DFT results

When GaB4N3As2 in Cm is calculated with r²SCAN+D3(BJ), the mean distance from the Ga site to its 2 nearest neighbours is 1.923 Å.